Calculated properties

* VNbO4 (Pmma), spins alternating (010) planes: GGA-PBEsol electronic density of states near the Fermi level (within about 0.4 eV) 0.423 states/eV per atom, max. atomic spin moment ms 0.478 μB, energy relative to the ferromagnetically initialized configuration 52.97 meV per V atom